Computed values

A (11-20)-oriented surface of rhombohedral ScO (scandium monoxide) in R-3m, No. 166 (9.8 Å thick layer) was studied in HSE06, where its computed Eg equals 0.00 eV.